formula, space group, case, method, result
ordered Sn0.25Si0.25Ge0.5, P3m1, ε_biax = -1.6% in the (0001) plane, GFN1-xTB (tight binding), elastic strain energy 5.044 meV/atom; mean biaxial stress (tension positive) -1.927 GPa
Y2CdSe4, P3m1, -, B3LYP, computed E_gap 1.48 eV